Simulation summary

| formula | symmetry | system | functional | theoretical bandgap [eV] |
|---|---|---|---|---|
| KAgCl₃ | R-3c | (0001) in-plane biaxial strain of -1.6% | DFT-r2SCAN | 0.0 |
| Ni₆PtPd | Cm | - | DFT-HSE06 | 0.0 |